r2SCAN+rVV10 run on Y2GeI2 [No. 166] finished: average in-plane electron effective mass = 0.26 m₀
r2SCAN+rVV10 run on InGeS3 [No. 148] finished: average in-plane electron effective mass = 0.19 m₀
r2SCAN+D4 run on zinc gallium selenide (ZnGaSe2) [No. 156] finished: average in-plane electron effective mass = 0.15 m₀